{"compound": "zinc sulphide", "system": "(10-10) film, roughly 13 angstroms thick", "method": "PBE+D3(BJ)", "ionization potential [eV]": 6.02}
{"compound": "CdZn4S4Se", "space_group": "No. 8", "method": "PBEsol", "lattice constant a [Å]": 6.723, "lattice constant b [Å]": 3.887, "lattice constant c [Å]": 16.16, "density [g/cm³]": 4.614, "mean distance to the nearest neighbour [Å]": 2.349, "mean distance from Se to its 4 nearest neighbours [Å]": 2.420}
{"compound": "Ga2PAs(11-20) slab", "space_group": "No. 156", "system": "3.9-Å-thick slab", "method": "PBEsol", "surface energy [J/m²]": 0.58}
{"compound": "SnPtS2Se2", "space_group": "Pm", "system": "sheet, 2 layers", "method": "PBEsol", "calculated smallest direct gap [eV]": 1.058}
{"compound": "Na5InS4", "space_group": "No. 11", "method": "PBEsol", "mean distance from S to its 6 nearest neighbours [Å]": 2.777}
{"compound": "L-SbOF", "space_group": "Pnma", "system": "S substituting for F, 1 in 8", "method": "PBE+D3(BJ)", "substitution energy [eV]": 4.35}
{"compound": "WMoN", "space_group": "No. 74", "method": "PBEsol", "energy of formation [eV per atom]": -0.36}
{"compound": "W2CrMoO12", "space_group": "No. 44", "method": "r²SCAN", "remark": "doubtful: the cell and its end members may not have kept one structure", "energy of mixing from WMoO6 and WCrO6 in the Imma structure [meV/atom]": 5.504}